First-principles data

Hf2Ti3CN4 [I4mm, tetragonal], (1 1 0) surface, slab thickness = 6.5 Å / HSE06 (remark: doubtful: it includes the strain energy of another functional's geometry) / surface formation energy 1.44 J m-2
YIr3AlB [P6_3/mmc, hexagonal] / r2SCAN / bulk modulus B 215 GPa
FeCo2Ni [R3m, rhombohedral], (11-20) surface, slab thickness = 4.9 Å / HSE06 (remark: doubtful: the run may have ended in a false, metastable or unconverged electronic or spin state) / magnetic moment 2.00 Bohr magnetons per atom
tetragonal PbTiO3 [P4mm, tetragonal], vanadium on the titanium site, dopant: V, 25% / HSE06 / a-axis lattice constant 3.796 Å / c 4.750 Å / ⟨d_NN⟩ (dopant site, 5-fold coordination) 1.903 Å / atomic volume change ΔΩ/Ω_0 0.839 %
ordered Sn0.0625Ge0.1875Si0.75 [P1, triclinic], neutral vacancy on the germanium sublattice (V_Ge) (site 1 of 3), 48-atom simulation cell / MS0 / net spin magnetisation per cell 0.001 Bohr magnetons / largest atomic spin magnetic moment 0.000 Bohr magnetons
Sc5SiSe4S [C2/m, monoclinic] / MACE-MPA-0 (machine-learned potential) / G_H 47.25 GPa / Young's modulus (Voigt–Reuss–Hill average) 113.3 GPa / max. Γ phonon freq. (computed cell) 341.2 cm^-1 / energy relative to the composition-weighted average of Sc5SiSe5 and Sc5SiS5 in their C2/m forms 3.485 meV per atom / Poisson's ratio (Voigt–Reuss–Hill average) 0.198 / longitudinal wave speed c_L in a polycrystal 5.475 km/s
Ni6AuAg3Sn2 [P3m1, trigonal] / PBEsol / ΔE_f 0.03 eV/atom
MgV4AlC2 [P-6m2, hexagonal], neutral antisite aluminum on the vanadium sublattice (Al_V) (site 1 of 2), 32-atom simulation cell / v2-sregTM / electronic DOS in a window of about ±0.4 eV centered on the Fermi energy 0.608 states/eV per atom
zircon-type YAsO4 [I41/amd] / PBEsol / ΔE_f -2.48 eV/atom
LaTiNi2Ge2 [P-3m1, trigonal], (11-20) surface, slab thickness = 4.1 Å / SevenNet-l3i5 (machine-learned potential) / surface formation energy 1.13 J m-2
α-Ta5Si3 [I4/mcm] / r2SCAN / electronic DOS in a window of about ±0.4 eV centered on the Fermi energy 0.336 states/eV per atom
Co2HfSi2 [Fmmm, orthorhombic] / PBEsol (remark: doubtful: it relaxed to a cell whose proportions differ from the given one's by over 8%) / electronic DOS in a window of about ±0.4 eV centered on the Fermi energy 0.550 states/eV per atom